At the RPBE level, Co replacing Ti at the (011) twin boundary of C54-type TiSi2 (0.88 solutes/nm², a < b < c setting) (remark: not checked against measurements; the solute's site lies off the boundary plane) shows a most-stable-site segregation energy, bulk TiSi2 same-site reference, negative when bound of 0.03 eV.